With GGA-PBEsol, we obtain for the (0001) surface of Cd2SrAs2 (P-3m1) (14.7 Å film) a theoretical VBM–CBM gap of 0.22 eV.
Calculations on a V_O⁰ center (site 4 of 4) in BaSrTi2O6 (BST50) (P4mm) (30-atom cell, from the pure elements) with SevenNet-0+D3(BJ) (machine-learned potential) yield a ΔEf of 5.08 eV.
Calculations on the (11-20) surface of MnTe (P63/mmc) (8.3 Å film) with DFT-LDA (remark: not the ground state) yield an electronic DOS in a window of about ±0.4 eV centered on the Fermi energy of 1.100 states/eV per atom, a spin polarization P close to the Fermi level of -29.16 % and a max. atomic spin moment ms of 3.488 μB.
With r2SCAN meta-GGA, we obtain for the (0 0 1) surface of SiGe (C2/m) (20.1 Å film, hydrogen-capped) an electron affinity χ of 3.77 eV.